Simulation summary

1. FeIr2Mg3 [P4/mmm, No. 123]: LDA (remark: not the ground state) total magnetic moment per atom 0.46 μB/atom
2. K2O6RuTa [Fm-3m, No. 225]: PBEsol (remark: not the ground state) total magnetic moment per atom 0.13 μB/atom
3. Ca5VO6 [C2/m], +2% uniaxial strain along [010], other dimensions held: r²SCANh (remark: not the ground state) total magnetic moment per atom 0.25 μB/atom
4. CrPtZr2 [Cmmm, No. 65]: MS1 total magnetic moment per atom 0.13 μB/atom